Calculated properties

murdochite-type Ni6MnO8 (Fm-3m, cubic), (210) slab
functional: r2SCAN+U
specific surface energy: 1.77 J/m2